AlB₄N₅ (space group R3m, #160) / LAK / effective mass of electrons 0.52 m_e
ZnAl₂SeTe₃ (space group P1, #1) / TASK / effective mass of electrons 0.25 m_e
Cs₂Na₂STe (space group P4mm, #99) / PBEsol / effective mass of electrons 0.24 m_e
Ca₂ScTaO₆ (space group I4/m, #87) / BEEF-vdW / effective mass of electrons 0.93 m_e
KTlPb₂Br₆ (space group R3, #146) / AM05 / effective mass of electrons 0.60 m_e
Na₆H₄IBr (space group C2/m, #12) / HSE06 (remark: doubtful) / effective mass of electrons 0.52 m_e
CuScSi₂O₆ (space group R32, #155) / optB86b-vdW / effective mass of electrons 0.83 m_e
InAl₆P₄Sb₃ (space group Cm, #8) / vdW-DF-C09 / effective mass of electrons 0.34 m_e
NaAg₃HfSe₄ (space group P4̄3m, #215) / r²SCAN / effective mass of electrons 0.29 m_e
BaSrScSbO₆ (space group F4̄3m, #216) / LDA / effective mass of electrons 0.58 m_e
Al₅As₄Sb (space group I4̄m2, #119) / PBEsol / effective mass of electrons 0.34 m_e
In5GaP6 (space group P31m) / LDA / effective mass of electrons 0.05 m_e
Na₃LiSe₂ (space group P4̄m2, #115) / LDA (VWN) / effective mass of electrons 0.23 m_e
K6Ag2IBr3 (space group C2) / rev-vdW-DF2 / effective mass of electrons 0.65 m_e
Rb₂CaZnF₆ (space group Fm3̄m, #225) / rev-vdW-DF2 / effective mass of electrons 0.51 m_e
CaAl₂S₄ (space group I422, #97) / PBEsol / effective mass of electrons 0.48 m_e
Ba₂SrS₃ (space group Immm, #71) / GLLB-SC (remark: doubtful) / effective mass of electrons 0.47 m_e
HfZr₂S₆ (space group C2/m, #12) / HSE06+D3(BJ) (remark: doubtful) / effective mass of electrons 0.61 m_e
Be₂CuAlS₄ (space group I4̄2m, #121) / PBEsol+D3 / effective mass of electrons 0.38 m_e
Cs2NaLi3F6 (space group C2) / HSE06 / effective mass of electrons 0.53 m_e
Ti3Pt3Ge2Si (space group I-4m2) / r²SCAN (remark: doubtful) / effective mass of electrons 0.56 m_e
FrLuTe₂ (space group P6₃/mmc, #194) / r²SCAN / effective mass of electrons 0.44 m_e
Zn₆S₃SeTe₂ (space group P3m1, #156) / r2SCAN+rVV10 / effective mass of electrons 0.16 m_e
HgZn₄Se₄Te (space group Imm2, #44) / r²SCAN / effective mass of electrons 0.09 m_e
ScNbO₄ (space group F4̄3m, #216) / HSE06 / effective mass of electrons 0.98 m_e
SrCaF₂Br₂ (space group P1̄, #2) / r²SCAN / effective mass of electrons 0.41 m_e
BaSnSeTe (space group Pmm2, #25) / OFR2 / effective mass of electrons 0.43 m_e
HfZr₂O₆ (space group Cm, #8) / r2SCAN+rVV10 / effective mass of electrons 1.16 m_e
In₃Al₄P₆As (space group R3m, #160) / PBEsol / effective mass of electrons 0.37 m_e
NaLiAg2HfS4 (space group P-42m) / r2SCAN+D3(BJ) / effective mass of electrons 0.50 m_e
ZnGeTe₂ (space group P3m1, #156) / r2SCAN+rVV10 (remark: doubtful) / effective mass of electrons 0.23 m_e
TlInCl₄Br₂ (space group P1, #1) / r²SCAN / effective mass of electrons 0.83 m_e